Simulation summary

Q: What does RPBE on rescaled r2SCAN geometries give for iodine trapped by the ruthenium vacancy in RuSi [Pm-3m] (I with 8 Si and 6 Ru neighbors) (remark: not checked against measurements; the small cell strains the interstitial, raising its energy)?
A: The binding energy of interstitial iodine to the vacancy excluding ZPE (positive for attraction) is 4.79 eV and the trapping energy of interstitial iodine at the vacancy (positive if trapping is favourable, including r2SCAN zero-point energy) is 4.80 eV.

Q: What does PBEsol on rescaled r2SCAN geometries give for iodine trapped by the nitrogen vacancy in TiAlN$_2$ [I4$_1$/amd] (I next to 3 Al, 3 Ti and 10 N) (remark: not checked against measurements; the small cell strains the interstitial, raising its energy; the small cell strains the trapped impurity, raising its energy)?
A: The binding energy of interstitial iodine to the vacancy excluding ZPE (positive for attraction) is 5.58 eV and the trapping energy of interstitial iodine at the vacancy (positive if trapping is favourable, including r2SCAN zero-point energy) is 5.58 eV.